{"formula": "ZrO2", "case": "(001) film, about 8 Å thick, with Se for the outermost O", "xc": "PBE+SOC", "E_vac − E_CBM [eV]": 4.95}
{"formula": "C₂IY₃", "sg": "#164", "case": "(112̄0) surface, 3.7-Å-thick slab", "xc": "r²SCAN", "E_vac − E_CBM [eV]": 1.84}
{"formula": "CGe₄PbSi₃Sn", "sg": "#8", "case": "(010) surface, 3.9-Å-thick slab", "xc": "GGA-PBE", "E_vac − E_CBM [eV]": 4.27}
{"formula": "S₂SeZn₃", "sg": "#156", "case": "(112̄0) surface, 7.7-Å-thick slab", "xc": "GGA-PBE", "E_vac − E_CBM [eV]": 3.58}
{"formula": "As₂B₃Sb", "sg": "#44", "case": "(010) surface, 15.7-Å-thick slab", "xc": "r²SCAN", "E_vac − E_CBM [eV]": 4.69}
{"formula": "Cu₄OS", "sg": "#215", "case": "(110) surface, 6.4-Å-thick slab", "xc": "GGA-PBEsol", "E_vac − E_CBM [eV]": 4.65}
{"formula": "wurtzite gallium monoarsenide", "sg": "#186", "case": "(101̄0) surface, 10.4-Å-thick slab", "xc": "rSCAN", "E_vac − E_CBM [eV]": 3.91, "expt.": "GaAs (F-43m): electron affinity 4.07 eV (p-type)"}
{"formula": "ordered BiAsS₁.₅Te₁.₅", "case": "free-standing 2D crystal", "xc": "HSE", "remark": "doubtful", "E_vac − E_CBM [eV]": 5.35}
{"formula": "2H-WTe2", "sg": "P63/mmc", "case": "sheet, 1 layer", "xc": "DFT-LDA", "E_vac − E_CBM [eV]": 3.79}
{"formula": "InGaSb2", "sg": "P3m1", "case": "(11-20) surface, 8.9 Å film", "xc": "GGA-PBEsol", "E_vac − E_CBM [eV]": 3.88}
{"formula": "germanium", "case": "(001) surface, 12.8 Å layer with hydrogen surface passivation", "xc": "GGA-PBE", "E_vac − E_CBM [eV]": 4.00}
{"formula": "SSe₂Zn₃", "sg": "#36", "case": "(100) surface, 5.9-Å-thick slab", "xc": "revPBE", "E_vac − E_CBM [eV]": 2.92}
{"formula": "PtS₄Sn", "sg": "#12", "case": "free-standing 2D crystal, number of layers: 2", "xc": "DFT-LDA", "E_vac − E_CBM [eV]": 5.29}
{"formula": "potassium aluminium molybdate", "sg": "#164", "case": "(101̄0) surface, 9.7-Å-thick slab", "xc": "GGA-PBEsol", "E_vac − E_CBM [eV]": 5.78}
{"formula": "Br₂CuLi", "sg": "#31", "case": "(100) surface, 8.0-Å-thick slab", "xc": "GGA-PBEsol", "E_vac − E_CBM [eV]": 3.09}
{"formula": "hafnium(IV) sulfide", "sg": "#194", "case": "free-standing 2D crystal, number of layers: 2", "xc": "HSE", "E_vac − E_CBM [eV]": 5.86}
{"formula": "MoS2", "case": "P substituting for S in a sheet, 4.17% P", "xc": "GGA-PBE", "remark": "doubtful", "E_vac − E_CBM [eV]": 5.80}
{"formula": "GeI₂LaY", "sg": "#160", "case": "free-standing 2D crystal, 1-layer slab", "xc": "GGA-PBE", "remark": "doubtful", "E_vac − E_CBM [eV]": 4.35}
{"formula": "ordered Hf₀.₇₅Zr₀.₂₅Se₂", "sg": "#10", "case": "free-standing 2D crystal, number of layers: 2", "xc": "HSE", "E_vac − E_CBM [eV]": 4.91}
{"formula": "galena (lead sulphide)", "case": "(001) surface, 14.7-Å-thick slab", "xc": "GGA-PBEsol", "E_vac − E_CBM [eV]": 3.65, "expt.": "PbS (Fm-3m): electron affinity 4.6 eV (300 K)"}
{"formula": "ordered Hf₀.₅Ti₀.₅S₂", "sg": "#10", "case": "free-standing 2D crystal, 1-layer slab", "xc": "optB88-vdW", "E_vac − E_CBM [eV]": 5.95}
{"formula": "Al2Se3", "sg": "Cc", "case": "(010) surface, 10.0 Å film", "xc": "DFT-LDA", "E_vac − E_CBM [eV]": 4.44}
{"formula": "TiSiO4", "sg": "Pmc21", "case": "(010) surface, 15.3 Å film", "xc": "GGA-PBEsol", "E_vac − E_CBM [eV]": 3.41}
{"formula": "wurtzite MgO", "sg": "P63mc", "case": "(10-10) surface, 14.3 Å film", "xc": "DFT-LDA", "E_vac − E_CBM [eV]": 2.83, "expt.": "MgO (rocksalt, Fm-3m): electron affinity 0.85 eV (300 K)"}
{"formula": "Bi₂SeTe₂", "sg": "#166", "case": "free-standing 2D crystal, number of layers: 2", "xc": "DFT-LDA", "E_vac − E_CBM [eV]": 4.66}
{"formula": "delafossite CuLaO₂", "case": "(112̄0) surface, 5.8-Å-thick slab", "xc": "GGA-PBE", "E_vac − E_CBM [eV]": 1.57}
{"formula": "ordered Cd₀.₅Zn₀.₅Te", "sg": "#156", "case": "(112̄0) surface, 6.6-Å-thick slab", "xc": "r²SCAN", "E_vac − E_CBM [eV]": 3.40}
{"formula": "Bi2InSbS2Te4", "sg": "Pm", "case": "sheet, 2 layers", "xc": "vdW-DF-cx", "remark": "doubtful", "E_vac − E_CBM [eV]": 4.55}
{"formula": "CsP₂S₆Tl", "sg": "#44", "case": "(100) surface, 10.6-Å-thick slab", "xc": "GGA-PBE", "E_vac − E_CBM [eV]": 3.96}
{"formula": "Cd2ZnTe3", "sg": "P3m1", "case": "(11-20) surface, 6.9 Å film", "xc": "HSE06@PBE", "E_vac − E_CBM [eV]": 3.55}
{"formula": "15R-zinc(II) sulfide", "case": "(112̄0) surface, 3.8-Å-thick slab", "xc": "GGA-PBE", "E_vac − E_CBM [eV]": 3.22, "expt.": "ZnS (cubic, F-43m): electron affinity 3.9 eV (298 K)"}
{"formula": "MgO₆Zn₅", "sg": "#157", "case": "(101̄0) surface, 4.9-Å-thick slab", "xc": "PBE+D3", "E_vac − E_CBM [eV]": 4.26}